Computed values

According to DFT-r2SCAN, HfLa2O5 [Pnma] (at 300 K) has a lattice thermal conductivity within one 100 nm grain (a) of 1.1 W/(m K), a lattice thermal conductivity within one 100 nm grain (b) of 2.0 W/(m K) and a lattice thermal conductivity within one 100 nm grain (c) of 1.2 W/(m K).
At the DFT-r2SCAN level, Ca4N4Ta [P-1] (at 600 K) shows a lattice thermal conductivity within one 100 nm grain (a) of 2.2 W/(m K), a lattice thermal conductivity within one 100 nm grain (b) of 2.1 W/(m K) and a lattice thermal conductivity within one 100 nm grain (c) of 1.9 W/(m K).
According to r2SCAN+U, FeO8P2Zn [P2_1/m] (at 300 K) (remark: metallic, and in good metals electrons carry most of the heat; the lattice part leaves out scattering by electrons, so may be too high) has a lattice thermal conductivity within one 100 nm grain (a) of 2.3 W/(m K), a lattice thermal conductivity within one 100 nm grain (b) of 2.3 W/(m K) and a lattice thermal conductivity within one 100 nm grain (c) of 2.0 W/(m K).
At the DFT-r2SCAN level, Mn2Se4W [P1] (at 300 K) shows a lattice thermal conductivity within one 100 nm grain (a) of 2.0 W/(m K), a lattice thermal conductivity within one 100 nm grain (b) of 1.8 W/(m K) and a lattice thermal conductivity within one 100 nm grain (c) of 1.5 W/(m K).